formula	symmetry	case	theory	result
InCu3O2	#3	N substitutional on O (N_O) (4-fold site), 25% N-doped	PBE	length of lattice vector a 4.758 Å; length of lattice vector b 4.670 Å; c-axis lattice parameter 8.496 Å; average distance from the impurity site to the 4 nearest atoms 1.848 Å; relative variation of the volume per atom -3.659 %
Ge4SSeTe2	Cm	(010) surface, 8.0 Å film	PBE	valence band maximum below the vacuum level 4.63 eV